Simulation summary

The (11-20) surface of HgZn2Se2Te (space group P3m1) (4.2 Å film) was studied in MS0 (remark: doubtful: it includes the strain energy of another functional's geometry), where its surface energy equals 0.18 J/m2. Co2AlSi (space group P21) was studied in hybrid DFT (HSE06), where its density of states within about 0.4 eV of the Fermi level equals 0.194 states/eV per atom, its spin polarisation near the Fermi level equals -30.07 % and its largest spin moment on one atom equals 0.821 μB. A 2D form of SnZrS2Se2 (space group No. 12) (N = 2 layers) was studied in r2SCAN+D3(BJ), where its ionization energy equals 6.49 eV. Within DFT (r2SCAN), In3Cu8Mg (space group No. 156) is found to have a density of states within about 0.4 eV of the Fermi level of 0.244 states/eV per atom. Within DFT (PBEsol), Zn substituting for Co (site 1 of 7) in Co7Pd4Ni3 (space group P3m1) (3.57% Zn) is found to have a density of states within about 0.4 eV of the Fermi level of 1.178 states/eV per atom, a spin polarisation near the Fermi level of -58.71 %, a net spin moment of the cell of 57.8 μB and a largest spin moment on one atom of 1.844 μB. The point defect Mo_{V} (5-fold site) in V2Ba2O7 (space group No. 2) (substitution level 1/8) was studied in DFT (PBEsol) (remark: doubtful: the cell isn't fully relaxed), where its calculated widest gap near the Fermi level equals 2.673 eV and its calculated gap between filled and empty levels equals 0.133 eV. The point defect P_{O} (next to 3 Ca and 3 Mg) in MgCa2O3 (space group No. 164) (substitution level 1/12) was studied in DD-r2SCANH (remark: doubtful), where its calculated widest gap near the Fermi level equals 2.526 eV. The point defect Pt_{Li} (site 1 of 3) in TaLi7O6 (space group No. 146) (substitution level 1/28) was studied in r2SCAN+rVV10, where its substitution energy equals 6.46 eV. A (100)-oriented surface of Al3CuPt4 (space group No. 69) (4.0 Å thick layer) was studied in DFT (r2SCAN), where its mean distance to the nearest neighbour equals 2.527 Å, its distance between the film's outermost nuclei equals 2.277 Å and its shortest distance between two atoms equals 2.497 Å. The point defect C_{O} in In2Ba4O (space group No. 11) (substitution level 1/4) was studied in vdW-DF2, where its density of states within about 0.4 eV of the Fermi level equals 0.795 states/eV per atom. A (010)-oriented surface of ZnCdMg2Se4 (space group No. 8) (8.3 Å thick layer) was studied in hybrid DFT (HSE06), where its ionization energy equals 6.65 eV. Within PET-MAD-S 1.6 (machine-learned potential), a neutral Ag-on-Sc antisite in ScAg2Sb (space group P4/mmm) (32-atom cell, from the pure elements) is found to have a defect formation energy of 2.41 eV. Within hybrid DFT (HSE06), the point defect V_{Au}^× in InZn3Au4 (space group No. 123) (32 atoms/cell) is found to have a density of states within about 0.4 eV of the Fermi level of 0.236 states/eV per atom. Within r2SCAN-L, a neutral Al vacancy (site 3 of 6) in Ti4NiAgAl6 (space group Imm2) (24-atom cell, from the pure elements) (remark: doubtful: it includes the strain energy of another functional's geometry) is found to have a defect formation energy of 2.23 eV. The (100) surface of RhCu5 (space group Cmmm) (7.3 Å film) was studied in vdW-DF-C09 (remark: doubtful: it includes the strain energy of another functional's geometry), where its surface energy equals 2.38 J/m2. The point defect V_{Cu}^× in Ga2CuSc2 (space group No. 12) (30 atoms/cell) was studied in DFT (r2SCAN), where its mean outward shift of the defect site's first shell of neighbours equals -0.001 Å and its largest shift of a host atom equals 0.137 Å. A (100)-oriented surface of Sn2ZnBeAs4 (space group No. 82) (5.7 Å thick layer) was studied in DFT (PBEsol), where its electron affinity equals 4.13 eV. Within MS0, the point defect V_{Zn}^× (site 2 of 4) in ordered Hf0.25Zr0.75Zn2 (space group No. 156) (36-atom supercell, referenced to the pure elements) (remark: doubtful: it includes the strain energy of another functional's geometry) is found to have a defect formation energy of 2.13 eV. Within rev-vdW-DF2, the point defect Bi_{Te} in SnHfS2Te2 (space group No. 74) (substitution level 1/8) is found to have a substitution energy of 0.74 eV. A (001) surface slab of Sc2Y3 (t_film ≈ 8 Å, surface ∥ parent {11-21}_hex) was studied in r2SCAN-L, where its density of states within about 0.2 eV of the Fermi level equals 1.944 states/eV per atom. Mg3CuAl3Ge2 (space group P31m) was studied in DFT (r2SCAN), where its density of states within about 0.4 eV of the Fermi level equals 0.235 states/eV per atom. Ru2TaGe (space group No. 139) was studied in PET-OMAD-S (machine-learned potential), where its volume equals 14.4 Å³/atom. Fe substituting for Be in zinc-blende BeSe (space group F-43m) (1 in 27) was studied in MACE-MPA-0 (machine-learned potential), where its substitution energy equals 2.09 eV. Within DFT (PBEsol), Ag6Zn7Li (space group No. 38) (remark: doubtful: it relaxed to a cell whose proportions differ from the given one's by over 8%) is found to have a reflectance at 589 nm of 74.10 %, a refractive index at 589 nm of 1.025, an extinction coefficient at 589 nm of 3.424, a refractive index at 193 nm of 0.821 and an extinction coefficient at 193 nm of 1.451.